Calculated properties

- CaPdF6 [Fm-3m]: LDA (remark: doubtful) hole mass (harmonic mean over directions) 4.328 m_e